Calculated properties

compound & space group & case & theory & remark & result & lab value \\
\hline
monoclinic hafnium oxide & - & N-H pair (N$_{\mathrm{O}}$–H$_{\mathrm{i}}$) & hybrid DFT (HSE06) & shallow levels aren't counted & lowest stable charge -2 e & - \\
tetragonal BaCuSeF & P4/nmm & Ni dopant on a Cu site & r2SCAN with HSE06 band edges & - & unpaired electrons (charge +1) 2; unpaired electrons (charge 0) 1; unpaired electrons (charge -1) 0.00 & - \\
CuP2 & P21/c & (001) surface, ending in CuP over P & DFT (r2SCAN) & - & outer atoms move out from slab middle (Cu) -0.54 Å; outer atoms move out from slab middle (P) 0.11 Å & - \\
orthorhombic Dy$_{2}$CuGe$_{6}$ (011) & Amm2 & outermost layer a half layer of Ge, subsurface Ge and Ge and, on the other side, outermost layer a half layer of Ge, subsurface Dy, Ge and Ge & DFT (r2SCAN) & - & mean surface energy 0.94 J/m²; mean tensile surface stress averaged over directions 1.0 N/m & - \\
schreibersite (triiron phosphide) & - & - & DFT (r2SCAN) & - & formation energy -0.26 eV/atom & formation enthalpy = -0.422 eV/atom (tetragonal) \\
tetragonal AgCd$_{2}$InS$_{4}$ & I$\bar{4}$2m & Li dopant on a Cd site, at the allowed chemical potentials that minimize its formation energy & r2SCAN+rVV10 with HSE06 band edges & - & formation energy with Fermi level at valence band top (charge +1) 1.52 eV; formation energy with Fermi level at valence band top (charge 0) 1.21 eV; formation energy with Fermi level at valence band top (charge -1) 1.31 eV & - \\
tetragonal YScAl$_{2}$ (100) & P4/mmm & outermost layer a half layer of Al, subsurface YSc & DFT (r2SCAN) & - & work function 3.90 eV & - \\
SrGeO3 & P-1 & C on O's site, site 2i at 0.31 0.63 0.67, in the growth that favours it most & r2SCAN with HSE06 band edges & further charges may be stable & formation energy with Fermi level in mid gap 3.79 eV & - \\
Ga2O3 & - & In migration by the interstitial mechanism, β-phase, charge +3 & hybrid DFT (HSE06) & In r2SCAN a form with the displaced host atom further from the guest, or the host further rearranged, lies up to 0.2 eV below the lowest compact form; this method missed its lab check & migration barrier (along [0 1 0]) 0.98 eV & - \\
Nb2O2F3 & C2/c & (001) surface, ending in F over O & DFT (r2SCAN) & - & tensile surface stress averaged over directions -1.3 N/m & - \\
tetragonal Pt$_{5}$AgSi (101) & P4/mmm & outermost layer Pt, subsurface Pt and Pt & DFT (r2SCAN) & - & work function 5.14 eV & - \\
BaSi7P10 & P1 & interstitial P & r2SCAN with HSE06 band edges & further charges may be stable & transition level above valence band (+3/+2) 0.61 eV; transition level below conduction band (+3/+2) 0.77 eV; transition level above valence band (+2/+1) 0.78 eV; transition level below conduction band (+2/+1) 0.60 eV; transition level above valence band (+1/0) 1.35 eV; transition level below conduction band (+1/0) 0.03 eV & - \\
Cu3SbSe3 & Pnma & Sb on Cu's site, site 4c at 0.21 0.25 0.05 & r2SCAN with HSE06 band edges & further charges may be stable & unpaired electrons (charge +2) 0.00; unpaired electrons (charge 0) 0.00; unpaired electrons (charge -1) 1; unpaired electrons (charge -2) 0.00 & - \\
rhombohedral SrZrN$_{2}$ (10$\bar{1}$4) & R$\bar{3}$m & outermost layer N, subsurface SrZr, from the bulk band edges & hybrid DFT (HSE06) & - & electron affinity 2.14 eV & - \\
tetragonal BaSm$_{2}$PtO$_{5}$ (100) & P4/mbm & outermost layer Sm, subsurface 2 O & DFT (r2SCAN) & The ionisation energy lies outside the usual range, so it may be wrong & surface energy 1.75 J/m2 & - \\
double perovskite Ba$_{2}$InSbO$_{6}$ & - & Si dopant on a Sb site & r2SCAN with HSE06 band edges & further charges may be stable & unpaired electrons (charge 0) 1; unpaired electrons (charge -1) 0.00 & - \\